Computed values

[PBEsol] C2Nb4SSn (No. 187): energy of formation = -0.8 eV per atom
[r2SCAN] ordered Ba0.75Sr0.25 (No. 63), neutral Sr vacancy, 32-atom host supercell: mean outward shift of the defect site's first shell of neighbours = -0.161 Å, largest shift of a host atom = 0.220 Å
[HSE06] CuSb2Ti5 (No. 15), neutral Ti vacancy (15-fold site), 32-atom host supercell: density of states within about 0.4 eV of the Fermi level = 0.738 states/eV per atom
[HSE06] Sc2Pt9Zn (P4/mmm), neutral Pt vacancy (site 1 of 4), 24-atom cell, from the pure elements (remark: doubtful: it includes the strain energy of another functional's geometry): defect formation energy = 2.0 eV
[HSE06] Al2MgPt5 (No. 139), (100) facet, 8.0 Å thick: theoretical band gap = 0.0 eV
[PBEsol] F8NiY2 (No. 12), (110) facet, 5.5 Å thick: net moment = 0.2 μB per atom
[PET-OMat-S (machine-learned potential)] CN3Ta2V2 (No. 156), (11-20) facet, 4.7 Å thick: surface energy = 1.3 J/m²
[HSE06+D3] ordered Hf0.5Ti0.5SSe (No. 12), ultrathin sheet, 2L: theoretical smallest direct gap = 0.757 eV
[AM05] breyite (monocalcium silicate), Pd on the Si site (site 2 of 3), 1-in-6 replacement (remark: doubtful: it includes the strain energy of another functional's geometry): substitution energy = 9.8 eV
[r2SCAN] Se4TeZr (No. 10) (remark: doubtful: it includes the strain energy of another functional's geometry): energy of formation = -0.8 eV per atom
[PBEsol] Fe3Mn3Ni (No. 160), neutral antisite Mn on the Ni sublattice, 28-site supercell, all Δμ = 0 relative to the elemental phases (remark: doubtful): defect formation energy = 0.0 eV
[HSE06+D3] TeS2 (C2), sheet, 4 layers: mean distance to the nearest neighbour = 2.175 Å, height between the outermost atoms = 14.38 Å, mean spacing of the layers = 4.281 Å